First-principles data

vacant O site near the interface of (001)-oriented monoclinic HfO2 on amorphous SiO2, interface 2, depth 0.6 Å into a-SiO2, CN(Hf) = 1, CN(Si) = 1 | r2SCAN (remark: one site in one model; a metastable level in HSE06; the same calculation in HSE06 missed its lab check) | transition level above valence band of monoclinic HfO2 (+1/0): 2.42 eV